First-principles data

InAu$_{2}$Mg$_{3}$ [P4/mmm], (101) surface plane, t$_{film}$ = 6.3 Å by r²SCAN+D3(BJ)-ATM => density of states N(E) averaged over approximately E$_{F}$ ± 0.2 eV 0.430 states/eV per atom
NbSr$_{2}$O$_{4}$ [I4/mmm] by DFT (LDA) => density of states N(E) averaged over approximately E$_{F}$ ± 0.2 eV 0.410 states/eV per atom
Au$_{5}$Pd$_{4}$ [I4/mmm], (100) surface plane, t$_{film}$ = 8.5 Å by DFT (LDA) => density of states N(E) averaged over approximately E$_{F}$ ± 0.2 eV 0.952 states/eV per atom
Sn$_{3}$Au$_{3}$K [Pmmn], (100) surface plane, t$_{film}$ = 9.3 Å by HSE12s (remark: doubtful: the k-mesh, or the interpolation on it, may be too coarse) => density of states N(E) averaged over approximately E$_{F}$ ± 0.2 eV 0.231 states/eV per atom
Cu$_{2}$RhMg$_{3}$, film, in (110) orientation,, about 9 Å thick, with silver in place of the outermost magnesium by DFT-r2SCAN (remark: doubtful) => density of states N(E) averaged over approximately E$_{F}$ ± 0.2 eV 0.370 states/eV per atom
Ag$_{5}$Pt$_{7}$ [C2/m], (001) surface plane, t$_{film}$ = 6.9 Å by DFT-PBEsol => density of states N(E) averaged over approximately E$_{F}$ ± 0.2 eV 0.773 states/eV per atom
Pt$_{8}$Ti [I4/mmm], (100) surface plane, t$_{film}$ = 4.1 Å by DFT-HSE06 => density of states N(E) averaged over approximately E$_{F}$ ± 0.2 eV 1.155 states/eV per atom
Rh2NiAl4 [R-3m], (10-11) surface, 14.1 Å film by r²SCAN+rVV10 => density of states N(E) averaged over approximately E$_{F}$ ± 0.2 eV 0.328 states/eV per atom